Calculated properties

With harmonic transition-state theory on RPBE//rev-vdW-DF2, we obtain for the reaction MeCpH* → (MeCp)* + H* on Ir(111) (MeCpH: 1-methylcyclopentadiene) a base-10 logarithm of the forward reaction rate constant in s⁻¹ at 200 °C of 7.2, a base-10 logarithm of the forward reaction rate constant in s⁻¹ at 300 °C of 8.2, a base-10 logarithm of the forward reaction rate constant in s⁻¹ at 400 °C of 9.0, a log10 of the reverse rate coefficient in s⁻¹ per surface site at 300 °C, for unit coverages of the reacting species of 4.8 and a log10 of the probability of reaction per surface impingement from the gas at 300 °C of -4.4. With r2SCAN meta-GGA, we obtain for an O atom (bonded to 1 In, 1 Ga and 2 Zn; 2.74 Å from the defect) at an O vacancy (charge 0; the missing O was bonded to 1 Ga and 2 Zn; nearest metals Ga at 1.5 Å, Zn at 1.7 Å, Zn at 1.9 Å, Ga at 2.7 Å and Ga at 2.7 Å) in amorphous InGaZnO4 (cooled at 270 K/ps) (remark: such values missed their lab check; a learned potential made the glass; includes a lasting rearrangement of the glass) a ¹⁷O quadrupole coupling constant (C_Q) of 3.06 MHz and a quadrupolar asymmetry parameter ηQ of 0.87. With LC-ωPBE-D3(BJ)/SMD//B3LYP-D4 with no outer waters, we obtain for the formation of [Cr(NH₂OH)(H₂O)₅]³⁺ from [Cr(H₂O)₆]³⁺ and NH₂OH in water with loss of H₂O (ligand, in any protonation state: hydroxylamine) (remark: the same calculation in ωB97M-V/SMD missed its lab check; the method's mean absolute error on like measurements is 8.8 log units) a decadic logarithm of the complexation constant at 25 °C of 7.7. Calculations on the reaction I2* → 2 I* on N-terminated ε-TaN(10-11) with optB88-vdW//rev-vdW-DF2 (remark: the same calculation in rev-vdW-DF2 missed its lab check; no saddle, as the path falls straight to the products; a reactant or product has no intact minimum) yield an E_max(proposed path) − E(gas-phase reactant) of -2.66 eV. With optB88-vdW//rev-vdW-DF2, we obtain for AlCl on W(110) (remark: the same calculation in rev-vdW-DF2 missed its lab check on binding energies) a harmonic free energy of adsorption at 10 Pa and 200 °C of -1.59 eV, a harmonic free energy of adsorption at 10 Pa and 300 °C of -1.36 eV and a harmonic free energy of adsorption at 10 Pa and 400 °C of -1.13 eV. With r²SCAN+rVV10, we obtain for an O atom (bonded to W, and to Si of the surface) of intact adsorbed WOCl4 on pristine (010) facet of Pnma NiSi (smallest lattice constant b) (0.89 nm⁻² coverage) (remark: the thin slab distorts; the surface is metastable, as it has a lower form; at best metastable, as a reacted form is lower) an O–W bond length of 1.82 angstrom, a length of the O-Si bond to the substrate of 1.68 angstrom and a vertical distance above the highest heavy atom of the adsorbate-free surface of 1.5 angstrom. Calculations on an O atom (neighbours Zn at 2.04 Å (which has 4 O), In at 2.06 Å (5 O), In at 2.25 Å (5 O), Zn at 2.27 Å (4 O); 2.63 Å from the defect) at interstitial H (charge -1; as H on metal; nearest metals Ga at 1.7 Å, Zn at 1.7 Å, In at 3.0 Å, Ga at 3.0 Å and In at 3.2 Å) in non-crystalline In–Ga–Zn oxide with [In]:[Ga]:[Zn] = 2:2:1 with r²SCAN ΔSCF (remark: not checked against measurements; a learned potential made the glass; usually not the lowest form at this charge; includes a lasting rearrangement of the glass; without the cell's charged background, about 0.2 eV higher per unit of positive charge) yield an O 1s chemical shift in binding energy, referenced to the average of all O sites in the defect-free film of -0.29 eV. With r²SCAN+rVV10, we obtain for the reaction [C4H12NSi]H* + MoO2Cl2 → [C4H12NSi]MoO2Cl* + HCl at a full inhibitor layer of bis(dimethylamino)dimethylsilane (bound by SiMe2(NMe2)2 + 2 H* → SiC4H13N* + C2H7N; 2.0 per nm²) on amorphous WO₃ with 4.1 OH/nm² (model of the native oxide on W) (1.46 nm² of surface per supercell) (remark: not checked against measurements; a product has no bond to the surface, and might desorb; one patch of a glass that a learned potential made; other bonds change too; the reference layer relaxed to a lower form) a reaction energy with the products still adsorbed, referenced to the separated reactants of -0.49 eV and an overall reaction energy, separated reactants to separated products of -0.07 eV. With scalar-relativistic r²SCAN, we obtain for an isolated neutral He–Pb atom pair (lowest state found, a positive value means Pb is the positive end of the dipole) a μ(R = 0.35 Å) of -0.61 D, a μ(R = 0.4 Å) of -0.58 D, a μ(R = 0.45 Å) of -0.57 D, a μ(R = 0.5 Å) of -0.63 D, a μ(R = 0.6 Å) of -1.02 D and a μ(R = 0.7 Å) of -1.69 D. With r²SCAN+rVV10, we obtain for one NO molecule in phosphosilicate glass (PSG) with P:Si = 1:8 (Si₃₂P₄O₇₄ model) (one amorphous cell, at its Si9P1O10 ring bottleneck, nearest atom 2.25 Å from the center in the gas-free matrix, minimum penetrant–matrix distance N–O 2.37 Å) (remark: not checked against measurements; the glass is a bond-switching model; the search can miss sites where the gas takes an electron or reacts) a permeation activation energy EP (maximum along the most favorable pathway through the glass, measured from the free gas) of 0.48 eV, an energy barrier for diffusion along the easiest path through the glass (highest point minus lowest-energy site) of 0.80 eV and a zero-point vibrational energy correction to the permeation barrier height of 0.05 eV. With harmonic transition-state theory on optB88-vdW//rev-vdW-DF2, we obtain for the surface step Co(PF₃)(ads) → Co(ads) + PF₃(ads) on CoAl(110) with mixed Al/Co termination (remark: the same calculation in rev-vdW-DF2 missed its lab check on barriers; the saddle has no imaginary mode on a rigid slab; an earlier saddle may be higher; the saddle is mainly another motion than the bond's breaking) a base-10 logarithm of the forward reaction rate constant in s⁻¹ at 200 °C of 12.6, a base-10 logarithm of the forward reaction rate constant in s⁻¹ at 300 °C of 12.6 and a base-10 logarithm of the forward reaction rate constant in s⁻¹ at 400 °C of 12.5. Calculations on yttrium-doped wurtzite GaN (8.33% of cation sites) ((0001) epitaxial film, +3% biaxial strain, alloy modeled by one Ga₄₄Y₄N₄₈ SQS) with DFT (PBEsol) (remark: the same calculation in r2SCAN+rVV10 missed its lab check) yield a high-frequency dielectric constant perpendicular to the c axis of 6.38 and an optical dielectric constant along the c-axis of 6.38. With CCSD(T) with measured sublimation enthalpies, we obtain for the reaction MoCp(CO)2(NO)(g) + 3/2 O2(g) → Mo(s) + HCN(g) + 6 CO(g) + 2 H2(g) a ΔH_rxn(298 K) of -3.51 eV. With ωB97M-V//r²SCAN+rVV10, we obtain for the reaction O-Hf(NEt2)3* + H → O-Hf(NEt2)2(NEtCHMe)* + H2 (hydrogen abstraction by a radical; following O-H* + Hf(NEt2)4 → O-Hf(NEt2)3* + HNEt2; the grafted Hf is bonded to one O and one OH of the surface) on α-cristobalite SiO₂(101) terminated by 4.9 non-geminal single silanol groups per nm² (slab model with a 1.63 nm² lateral cell) (remark: not checked against measurements; no saddle was found) an effective energy barrier including the desorption step (largest climb from any state to any later state) of 0.06 eV. Calculations on H interstitial in 1:2:1 (In:Ga:Zn) amorphous In-Ga-Zn oxide (structure 5, 171 atoms per cell) with r²SCAN + transition-state theory (remark: a learned potential made the glass; the activation energy is too high, to judge by measurements) yield an Ea(D) of the defect (q = +1, 100–400 °C) of 1.04 eV and a log10 of the frequency factor D0 for diffusion in cm²/s, charge +1, 100–400 °C of -1.9. With RPBE//rev-vdW-DF2, we obtain for the loss of one H atom from adsorbed Ti(NH₃)Cl₄ to the N/Ti-terminated TiN(100) surface, leaving Ti(NH₂)Cl₄* and H* (remark: this method puts whole depositions too far uphill) a reaction energy relative to isolated adsorbed species, without coadsorbate interactions of 0.87 eV. With HSE06 on r²SCAN geometries, we obtain for an O atom (bonded to 3 In; 3.24 Å from the defect) at an O vacancy holding one H (charge +1; as H on metal; the missing O was bonded to 2 In and 2 Zn; nearest metals Zn at 1.9 Å, In at 2.1 Å, In at 2.9 Å, Zn at 3.1 Å and Ga at 3.1 Å) in non-crystalline In–Ga–Zn oxide with [In]:[Ga]:[Zn] = 3:1:2 (remark: such values missed their lab check; a learned potential made the glass) a ¹⁷O quadrupole coupling constant (C_Q) of 4.69 MHz. Calculations on the gas-phase reaction SeMe(SMe) → SeMe + SMe with PBE0-D3(BJ) (remark: not checked against measurements) yield a bond dissociation enthalpy (BDE) at 298 K of 233.8 kJ/mol and a reaction entropy at a temperature of 298 K and a pressure of 1 bar of 146 J/(mol K). Calculations on the band of the antisymmetric Ge-H stretch of GeH3 bonded to Ge (2 modes per cell) at the reacting site after the step GeH4(g) + Cl* → GeH3* + HCl(g) (at a surface Ge atom next to Si) on chlorine-covered 2×1 silicon (001) surface (computational cell 2.4 nm² in area) with r²SCAN+rVV10 (remark: the product may have lower forms) yield a mean internuclear distance r of the bonds taking part in the stretch of 1.522 angstrom and a longitudinal interatomic force constant (Cartesian IFC) of the bond of 16.4 eV/Å². Calculations on bis(ethylcyclopentadienyl)ruthenium adsorbed on a full inhibitor layer of acetylacetone (enol) (bound by Hacac + OH* → C5H7O2* + H2O; 3.1 per nm²) on amorphous Ta₂O₅ with 4.7×10¹⁴ OH/cm² (1.27 nm² of surface per supercell) with transition-state theory on optB88-vdW//r²SCAN+rVV10 (remark: not checked against measurements; crowded by its periodic images; one patch of a glass that a learned potential made; the slab has a lower form; with estimated vibrations) yield an Arrhenius Ea for molecular desorption at 250 °C of 1.07 eV, a common logarithm of k_des in s⁻¹ for the molecularly adsorbed species leaving intact at 150 °C of 5.5, a common logarithm of k_des in s⁻¹ for the molecularly adsorbed species leaving intact at 250 °C of 8.0 and a common logarithm of k_des in s⁻¹ for the molecularly adsorbed species leaving intact at 350 °C of 9.6. With HSE06 hybrid DFT, we obtain for a complex of a C atom occupying a Si lattice site and the H interstitial (C_Si–Hᵢ) in β-trisilicon tetranitride (M_tot = 0 μ_B at q = +1, M_tot = 1 μ_B at q = 0) (remark: one charge is never the lowest (negative U)) an E(+1/0) - E_VBM of 2.96 eV and a donor ionization energy (+1/0) of 2.81 eV. With scalar-relativistic MP2, we obtain for an isolated neutral V–Nb atom pair (lowest-energy state found, classical scattering from the repulsive branch, as a function of c.m. collision energy) (remark: not checked against measurements; far from CCSD(T), as second order isn't enough) a momentum-transport cross section for collisions at 100 eV of 3.53 Å². With transition-state theory on optB88-vdW//r²SCAN+rVV10, we obtain for the reaction O-H* + MoOF4 → O-MoOF3* + HF at a full inhibitor layer of (dimethylamino)trimethylsilane (bound by SiMe3(NMe2) + H* → SiC3H9* + C2H7N; 2.7 per nm²), less one molecule per cell, on amorphous Al2O3 with 7.2 OH per nm² (1.11 nm² cell, gas at 10 Pa) (remark: not checked against measurements; one patch of a glass that a learned potential made; the slab has a lower form; with estimated vibrations) an Arrhenius activation energy Ea with the adsorbed state as initial state, T = 400 °C of 0.71 eV, a log10(k/s⁻¹) from the adsorbed state at 400 °C of 8.0, a log10 of the reverse rate constant in s⁻¹ at 400 °C of 3.1, a −kB d ln k_des/d(1/T) of the gaseous product at 400 °C of 0.89 eV, a decadic logarithm of the rate constant for release of the gaseous product from the surface in s⁻¹ at 400 °C of 7.5 and a log10 of the reaction probability at 400 °C of 0.0. With HSE06-D3(BJ)//r²SCAN+rVV10, we obtain for an inhibitor layer of acetic acid (bound by AcOH + OH* → C2H3O2* + H2O) on Cu₂O(100) surface bearing 5.6 bridging OH groups per nm², representing the native oxide of copper (1.43 nm² of surface per supercell) (remark: r2SCAN+rVV10 missed its lab check on layers' densities and losses) a reaction energy per added molecule from 4.2 to 4.9 per nm² of -0.21 eV and a reaction energy per added molecule from 4.9 to 5.6 per nm² of -0.07 eV.